MgGaNO (Pca21), (100) surface, 14.0 Å film; HISS; calculated band gap: 3.58 eV